DFT results

DFT-LDA run on TiNbSi₄ (110) (F222), 4.2 Å film finished: vacuum work function = 4.38 eV
DFT-LDA run on γ-CuTi-type ZrAg (110), 9.7 Å film finished: vacuum work function = 4.43 eV
DFT (PBEsol) run on TaMo (Pm-3m), (110) surface, 4.5 Å film finished: vacuum work function = 4.61 eV
r2SCAN+D4 run on LuAl3 (P63/mmc), (0001) surface, 9.2 Å film finished: vacuum work function = 4.08 eV